Ba7Ti20IrO36 (P1)
functional: r²SCAN+U
remark: the magnetic order is undecided
magnetic moment per atom: 0.02 μB per atom

Pb7HgTi12O32 (Cm)
functional: HSE06+D3
magnetic moment per atom: 0.00 μB per atom

Mg2Ag3Ga (P2/m)
functional: BEEF-vdW
magnetic moment per atom: 0.00 μB per atom

Ca2Sn3O8 (R-3m)
functional: HSE06
magnetic moment per atom: 0.00 μB per atom

Be2SeS (P-4m2)
functional: r2SCAN
magnetic moment per atom: 0.00 μB per atom

TaFe2B2 (P4/mbm)
functional: r2SCAN
magnetic moment per atom: 0.00 μB per atom

Zn4BeS5 (I-4m2)
functional: HSE06
magnetic moment per atom: 0.00 μB per atom

LaPdSbO6 (P312)
functional: r2SCAN
magnetic moment per atom: 0.00 μB per atom

CsTbZnSe3 (Cmcm)
functional: HSE06
remark: 4f moments left out
magnetic moment per atom: 0.00 μB per atom

Li2TcI6 (R-3)
functional: r²SCAN+rVV10
magnetic moment per atom: 0.00 μB per atom

KScO2 (R-3m)
functional: r²SCAN+rVV10
magnetic moment per atom: 0.00 μB per atom

SrO3 (Aea2)
functional: HSE06
magnetic moment per atom: 0.00 μB per atom

Pt3ZrC32S16F48 (P-1)
functional: r²SCAN+D4
magnetic moment per atom: 0.00 μB per atom

Li2MnN2 (P-3m1)
functional: r2SCAN
magnetic moment per atom: 0.00 μB per atom

Sc2TiN3 (C2/m)
functional: r2SCAN
magnetic moment per atom: 0.00 μB per atom

SrAg3As2 (P-3m1)
functional: r²SCAN+rVV10
magnetic moment per atom: 0.00 μB per atom

MgZn15Ge16P32 (I-4)
functional: r2SCAN
magnetic moment per atom: 0.00 μB per atom

Y5AuSe4 (I4/m)
functional: r2SCAN
magnetic moment per atom: 0.00 μB per atom

Sr24Nb15TeO64 (R3m)
functional: r2SCAN
remark: the magnetic order is undecided
magnetic moment per atom: 0.01 μB per atom

La2CoSb4 (P-4m2)
functional: r2SCAN
magnetic moment per atom: 0.00 μB per atom

HfNb3Al2C2 (P3m1)
functional: r2SCAN
magnetic moment per atom: 0.00 μB per atom

Hg3Al2Se6 (C2)
functional: r2SCAN
magnetic moment per atom: 0.00 μB per atom

TaZn3 (Pm-3m)
functional: r2SCAN
magnetic moment per atom: 0.00 μB per atom

YCu2ScTe4 (I-4)
functional: r²SCAN+rVV10
magnetic moment per atom: 0.00 μB per atom

TcPt2 (Immm)
functional: r2SCAN
remark: the magnetic order is undecided
magnetic moment per atom: 0.00 μB per atom

Mg17Zn9RuO27 (R3m)
functional: r2SCAN
magnetic moment per atom: 0.00 μB per atom

KPd4Sn2 (I4/mcm)
functional: r2SCAN
magnetic moment per atom: 0.00 μB per atom

Gd2W4O15 (P21/c)
functional: r2SCAN
remark: the magnetic order is undecided
magnetic moment per atom: 0.00 μB per atom

As2Se2S (C2/m)
functional: r²SCAN+rVV10
magnetic moment per atom: 0.00 μB per atom

UAl2Ge (P4/mmm)
functional: r2SCAN
magnetic moment per atom: 0.00 μB per atom

HfPdSi (Pnma)
functional: r2SCAN
magnetic moment per atom: 0.00 μB per atom

BaSnAs2 (I4/mcm)
functional: r²SCAN+rVV10
magnetic moment per atom: 0.00 μB per atom